[r²SCAN] tetragonal NaBiHf2O6 (P4/mmm, No. 123), at 20 GPa: volume = 12.3 Å³ per atom